Calculated properties

tungsten (W) [Pm-3n], Cu diffusing interstitially | r²SCAN (remark: this method missed its lab check) | highest saddle-point energy relative to the substitutional solute 5.32 eV
hafnium (Hf) [P6_3/mmc], Co diffusing interstitially | r²SCAN (remark: this method missed its lab check; a lower path may be missing) | highest saddle-point energy relative to the substitutional solute 0.76 eV
tantalum (Ta) [Im-3m], Ru diffusing interstitially | optB86b-vdW on r2SCAN geometries (remark: the same calculation in r2SCAN missed its lab check; a lower path may be missing) | highest saddle-point energy relative to the substitutional solute 4.61 eV